Calculated properties

Compound; Symmetry; Method; Result
Pd3CuZn6; P21/m, monoclinic; r2SCAN; "PDOS(E_F) of palladium 4d orbitals per eV per atom of Pd 0.19; PDOS(E_F) of copper 3d orbitals per eV per atom of Cu 0.088; PDOS(E_F) of zinc 3d orbitals per eV per atom of Zn 0.007"
Cs2SrPa2O7; I4/mmm, tetragonal; r2SCAN; "Cs 5p orbital occupancy per atom 5.9; Cs 5p-band center vs. VBM (occupied states) -7.47 eV; Pa 6d orbital occupancy per atom 1.7; Pa 6d-band center vs. VBM (occupied states) -3.01 eV; Pa 5f orbital occupancy per atom 1.5; Pa 5f-band center vs. VBM (occupied states) -1.69 eV"
Pb2MnCl6; P42/mnm, tetragonal; HSE06; "computed minimum direct band gap 4.38 eV; computed E_g (with SOC) 3.70 eV"
NdAuSn; P63/mmc, hexagonal; r2SCAN; "interband contribution to ε_2 at 3 eV 12; interband contribution to ε_2 at 5 eV 9.3"
Fe3Ni2Rh3; Immm, orthorhombic; r2SCAN; "Fe–Ni nearest-neighbor distance 2.35 Å; Fe–Rh nearest-neighbor distance 2.56 Å"
Hf6IrSe2; P-62m, hexagonal; r2SCAN; "average net Bader charge per Hf atom 0.98 e; average net Bader charge per Ir atom -2.60 e; average net Bader charge per Se atom -1.65 e"
Rb7Au5H2; Immm, orthorhombic; r2SCAN; "Rb 4p orbital occupancy per atom 6.0; DOS-weighted average of E − E_F over occupied Rb 4p states -13.28 eV; Au 5d orbital occupancy per atom 9.9; DOS-weighted average of E − E_F over occupied Au 5d states -4.24 eV; H 1s orbital occupancy per atom 1.3; DOS-weighted average of E − E_F over occupied H 1s states -5.90 eV"
SrNpZrO6; P-31c, trigonal; r2SCAN+U; "Zr quadrupolar coupling constant C_Q (absolute value) 26.0 MHz; highest NQR transition frequency for Zr 7.81 MHz; V_zz(O) 2.33 ×10²¹ V/m²; O-site field-gradient asymmetry parameter 0.40; O quadrupolar coupling constant C_Q (absolute value) 1.44 MHz; highest NQR transition frequency for O 0.420 MHz"
CuRhF5; C2/c, monoclinic; HSE06; computed E_g 3.4 eV
C17H17N3O2; Pc, monoclinic; r2SCAN+rVV10 shifted to the HSE06 gap; "refractive index at 589 nm in a direction 8° from the a axis 1.78; refractive index n_b at 589 nm 1.79; refractive index at 589 nm approximately along c* 2.16"
Cu2ZnO4; I41/a, tetragonal; HSE06; "computed minimum direct band gap 2.05 eV; computed E_g (with SOC) 2.02 eV"
Ba2RhAu3Sn4; P-4m2, tetragonal; r2SCAN; "Au–Sn nearest-neighbor distance 2.71 Å; Rh–Sn nearest-neighbor distance 2.71 Å; Ba–Rh nearest-neighbor distance 3.62 Å"